Simulation summary

DFT (r2SCAN) run on amorphous In-Ga-Zn-O (In:Ga:Zn = 1:3:2), Ga atom (bonded to 4 O; 2.80 Å from the defect) at an O vacancy (charge +2; the missing O was bonded to 1 In and 2 Ga; nearest metals Ga at 2.3 Å, In at 2.3 Å, Ga at 2.8 Å, Ga at 3.2 Å and Ga at 3.2 Å) (remark: not checked against measurements; a learned potential made the glass; without the cell's charged background, about 0.2 eV higher per unit of positive charge; with the core hole its sign may differ) finished: initial-state Ga 1s binding-energy shift (relative to its element's mean in the defect-free film) = 0.48 eV, initial-state Ga 1s binding-energy shift (relative to the same atom without the defect) = 0.01 eV
LAK on r2SCAN geometries run on a-In-Ga-O (cation ratio In:Ga = 1:1), Ga atom (bonded to 5 O; 3.16 Å from the defect) at an O vacancy (charge +2; the missing O was bonded to 1 In and 2 Ga; nearest metals Ga at 1.7 Å, Ga at 1.8 Å, In at 2.1 Å, Ga at 3.0 Å and Ga at 3.2 Å) (remark: such values missed their lab check; a learned potential made the glass) finished: quadrupole coupling C_Q of ⁷¹Ga = 13.7 MHz
BEEF-vdW on rev-vdW-DF2 geometries run on bare m-HfO2(-111) surface, ordered monolayer of the carboxylic acid C7H6O2 (R-COOH → RCOO* + H*, R = phenyl, H* on a surface anion), coverage 2.29 molecules nm⁻², 1 per surface cell (remark: not checked against measurements) finished: reaction energy per molecule (from the uncoated surface and the gas, negative if favourable) = -2.33 eV
r2SCAN on HSE06 geometries run on ZnGaInO4 [No. 10], O self-interstitial adjacent to a Ga-on-Zn antisite (O_{i}–Ga_{Zn}), Ga and Zn ordered in rows, charge 0, spin 1/2, about C1 symmetry, nucleus: Ga with 5 O at 1.88 to 1.92 Å, part of the defect, 1.88 Å from the atom with the most spin (remark: this charge is never the stable one) finished: quadrupole coupling eQVzz/h of ⁶⁹Ga = 23.7 MHz, net spin on the atom (in its Voronoi cell) = -0.008 electrons